Simulation summary

formula, space group, method, remark, formation energy from the elements [eV/atom], measured
NiIrRu2, Pmm2, rSCAN, doubtful: it includes the strain energy of another functional's geometry, 0.06, -
ZnPb3Se4, P4/mmm, DFT-PBEsol, -, -0.43, -
RbCsS, P6_3/mmc, DFT (LDA), -, -1.14, -
ZnCuAuZr, F-43m, PET-OMat-S (machine-learned potential), -, -0.36, -
full-Heusler SnRu2Mn, -, SevenNet-0 (machine-learned potential), not the ground state, -0.15, -
Rb3ClBr2, P-3m1, WC, -, -1.90, -
ordered AgIn0.5Al0.5SSe, P1, DFT (LDA), doubtful: it includes the strain energy of another functional's geometry, -0.53, -
Al2In5As5P2, R3m, DFT (LDA), doubtful: it includes the strain energy of another functional's geometry, -0.26, -
Cu2ZrYGe2, P-6m2, DFT-HSE06, -, -0.68, -
GaMoTi2, P4/mmm, DFT-HSE06, doubtful: it includes the strain energy of another functional's geometry, -0.42, -
InAsO4, I41/amd, DFT-PBEsol, -, -1.41, InAsO4 (phase not stated): formation enthalpy -233.8 kcal/mol (298 K)
AlCuRuNb, F-43m, DFT-HSE06, doubtful: it includes the strain energy of another functional's geometry, -0.40, -
RbIn4I5, I4/m, SG4, doubtful: it includes the strain energy of another functional's geometry, -0.64, -
ZnPbBr2I2, C2/m, HSE06+D3(BJ), -, -1.02, -
Sc3Ir2Ga, P4/mmm, PET-OMAD-S (machine-learned potential), -, -0.89, -
Ga5NiLa, P4/mmm, DFT-PBEsol, -, -0.47, -
ZrTa3Si2, Fmm2, DFT (LDA), doubtful: it includes the strain energy of another functional's geometry, -0.62, -
Cu2NiNb, Pmmn, DFT-HSE06, doubtful: it includes the strain energy of another functional's geometry, 0.03, -
PtSr2I, P2_1/m, DFT-PBEsol, -, -1.16, -
LaScSi2, Amm2, DFT-r2SCAN, -, -0.72, -
AuBa2As, R-3m, RPA@r2SCAN, -, -1.05, -
ordered Hf0.5Zr0.5PdCuAl, P-4m2, DFT-PBEsol, -, -0.60, -
chalcopyrite CdGeAs2, I-42d, SevenNet-0 (machine-learned potential), -, -0.10, formation enthalpy -64.8 kJ/mol
ordered Mg0.5Zn0.5Zr0.5Ti0.5N2, P2/m, DFT (LDA), -, -1.66, -
AlLiC, F-43m, WC, -, -0.11, -
NbCuAg, P63/mmc, rSCAN, doubtful: it includes the strain energy of another functional's geometry, 0.15, -
SnCaSeO6, P312, SOGGA11, doubtful: it includes the strain energy of another functional's geometry, -1.27, -
AlCdPS, R3m, DFT-r2SCAN, -, -0.78, -
Ru2NiAl3, Cmmm, PET-OMat-S (machine-learned potential), -, -0.71, -
PdLa3Ba, I4mm, DFT-PBEsol, -, -0.09, -
InRbSe, Cmcm, DFT-HSE06, -, -0.88, -
LaCN2F, Cmcm, DFT-r2SCAN, -, -1.92, -